DFT results

| crystal | space group | experimental value | method | remark | result |
|---|---|---|---|---|---|
| orthorhombic Ba2CrKTe5 | Cmcm | - | r2SCAN+rVV10 | the magnetic order is undecided | largest atomic moment 3.18 μB; magnetisation 0.11 T; size of the spin polarisation at Fermi level 28 %; lead of parallel spins over the best other order 3 meV per magnetic atom |
| rhombohedral F6PdRb | R-3 | - | DFT-r2SCAN | - | largest atomic moment 0.35 μB; magnetisation 0.10 T; size of the spin polarisation at Fermi level 100 %; lead of parallel spins over the best other order 21 meV per magnetic atom |
| MnVF4 | P21/c | - | r2SCAN+U | - | largest atomic moment 4.25 μB; magnetisation 0.00 T; lead of parallel spins over the best other order -9 meV per magnetic atom |
| Eu5O5Br3 | P3m1 | - | DFT-PBE | - | largest atomic moment 6.37 μB; magnetisation 1.33 T; size of the spin polarisation at Fermi level 100 %; lead of parallel spins over the best other order 2 meV per magnetic atom |
| orthorhombic B4CoGd | Pbam | - | DFT-r2SCAN | the magnetic order is undecided | largest atomic moment 6.93 μB; magnetisation 0.19 T; size of the spin polarisation at Fermi level 19 %; lead of parallel spins over the best other order 0.0 meV per magnetic atom |
| cubic ordered W0.5Mo0.5Cl3 | Fm-3m | - | r2SCAN+rVV10 | - | largest atomic moment 1.86 μB; magnetisation 0.00 T |
| K2Co2O5 | R32 | - | r2SCAN+U | - | largest atomic moment 2.79 μB; magnetisation 0.00 T; lead of parallel spins over the best other order -440 meV per magnetic atom |
| tetragonal BFe4N5 | I-4 | - | DFT-r2SCAN | - | largest atomic moment 3.11 μB; magnetisation 0.00 T; lead of parallel spins over the best other order -580 meV per magnetic atom |
| monoclinic Cs3F5Fe | C2/c | - | r2SCAN+U | - | largest atomic moment 3.36 μB; magnetisation 0.00 T; lead of parallel spins over the best other order -14 meV per magnetic atom |
| CaEuSi2O6 | Fm-3m | - | DFT-r2SCAN | - | largest atomic moment 6.74 μB; magnetisation 0.85 T; size of the spin polarisation at Fermi level 91 %; lead of parallel spins over the best other order 4 meV per magnetic atom |
| monoclinic AuCs2F8Mn | C2/m | - | r2SCAN+U+rVV10 | - | largest atomic moment 3.21 μB; magnetisation 0.00 T; lead of parallel spins over the best other order -7 meV per magnetic atom |
| α-F3Fe | - | ordered moment = 4.45 μB (rhombohedral, for Fe, neutron diffraction), saturation magnetisation = 0.004 T (300 K, weak ferromagnetic moment) | PBE+U | - | largest atomic moment 4.00 μB; magnetisation 0.00 T; lead of parallel spins over the best other order -174 meV per magnetic atom |
| monoclinic Cl12Mo2Pd3 | P2/m | - | r2SCAN+U+rVV10 | - | largest atomic moment 2.07 μB; magnetisation 0.12 T |
| orthorhombic CrO3Si | Pmma | - | r2SCAN+U | - | largest atomic moment 3.01 μB; magnetisation 0.00 T; lead of parallel spins over the best other order -71.7 meV per magnetic atom |
| tetragonal ordered Ba0.5Sr0.5TcO3 | P4/mmm | - | DFT-r2SCAN | - | largest atomic moment 1.45 μB; magnetisation 0.00 T; lead of parallel spins over the best other order -411.2 meV per magnetic atom |
| monoclinic AgO6P2 | P2/m | - | DFT-r2SCAN | - | largest atomic moment 0.51 μB; magnetisation 0.00 T; lead of parallel spins over the best other order -19.2 meV per magnetic atom |
| orthorhombic BiEuLi | Pnma | - | r2SCAN+rVV10 | - | largest atomic moment 6.92 μB; magnetisation 1.00 T; size of the spin polarisation at Fermi level 100 %; lead of parallel spins over the best other order 8 meV per magnetic atom |
| monoclinic BKMn2O4 | C2 | - | r2SCAN+U | - | largest atomic moment 3.89 μB; magnetisation 0.00 T; lead of parallel spins over the best other order -61 meV per magnetic atom |
| orthorhombic Eu2PdRh | Pmma | - | DFT-r2SCAN | the magnetic order is undecided | largest atomic moment 6.79 μB; magnetisation 0.00 T; size of the spin polarisation at Fermi level 0.0 %; lead of parallel spins over the best other order -2 meV per magnetic atom |
| rhombohedral Mn2Sb2Sr3Te2 | R3m | - | DFT-r2SCAN | - | largest atomic moment 4.28 μB; magnetisation 0.00 T; lead of parallel spins over the best other order -206 meV per magnetic atom |
| cubic GdIr4Sc | F-43m | - | DFT-r2SCAN | - | largest atomic moment 7.08 μB; magnetisation 0.79 T; size of the spin polarisation at Fermi level 0.0 %; lead of parallel spins over the best other order 9 meV per magnetic atom |
| monoclinic Cu2O4P | C2/c | - | DFT-r2SCAN | - | largest atomic moment 0.64 μB; magnetisation 0.00 T; lead of parallel spins over the best other order -1 meV per magnetic atom |
| hexagonal BNi3W2 | P63/mmc | - | DFT-r2SCAN | - | largest atomic moment 0.40 μB; magnetisation 0.26 T; size of the spin polarisation at Fermi level 11 %; lead of parallel spins over the best other order 5 meV per magnetic atom |
| tetragonal Fe2Si2Sr | I4/mmm | - | DFT-PBE | - | largest atomic moment 0.65 μB; magnetisation 0.00 T; size of the spin polarisation at Fermi level 0.0 %; lead of parallel spins over the best other order -3.9 meV per magnetic atom |